Simulation summary

| Compound | Space group | Method | Result |
|---|---|---|---|
| Ta2MnPd9 | P4/mmm | DFT-PBEsol | lattice constant a 3.899 Å; unit cell dimension c 11.69 Å; calculated density 12.84 g/cc; average distance from each atom to its closest neighbor 2.704 Å |
| Nd2MnGaO6 | P2_1/c, #14 | PBE+U | mean atomic volume 12.3 Å3/atom |
| AgCuAl | Imma, #74 | DFT-r2SCAN | calculated density 7.563 g/cc; average distance from each atom to its closest neighbor 2.596 Å; lattice constant a 4.896 Å; b-axis lattice constant 5.166 Å; unit cell dimension c 6.889 Å; average nearest-neighbor distance at the 16-coordinate Ag site 2.952 Å |
| Ca2MgNi4Ga3 | P-4m2, #115 | SevenNet-0 (machine-learned potential) | c44 20.75 GPa; Hill-averaged Poisson ratio 0.402; polycrystalline longitudinal sound velocity 4.282 km s⁻¹; speed of sound (shear waves, polycrystal) 1.733 km s⁻¹; Debye temperature derived from elastic moduli 226.4 K |